Computed values

copper (Cu) (Fm3̄m), decohesion at a (100) layer of hafnium atoms substituting for copper, Γ_Hf = 3.92 nm⁻² (1 per 4 primitive 2D cells), cell charge q = 0, cleaved between atomic planes spaced by 1.79 Å
functional: PBEsol on rescaled r2SCAN geometries
remark: the same calculation in r2SCAN missed its lab check
segregation energy per Hf atom from the bulk to the relaxed fracture surface (negative for an embrittler): -0.06 eV
relative change in relaxed cleavage energy compared with the pristine crystal: -1.1 %